According to PET-OMAD-S (machine-learned potential), D022 Al3Ta ((110) plane strained biaxially by -3.6%) has a lowest ω_opt(Γ) (< 0 if imaginary) of 183.9 1/cm.